Computed values

According to LDA, Mg2Si [P4/nmm] has a mean density of states in a window of roughly ±0.2 eV centred on EF of 0.282 states/eV per atom.
At the r2SCAN level, Zr3CuPtNiAl3 [P-6] (remark: doubtful: the average over energy may be far from the value at the Fermi level itself, and can even change the other way) shows a mean density of states in a window of roughly ±0.2 eV centred on EF of 0.468 states/eV per atom.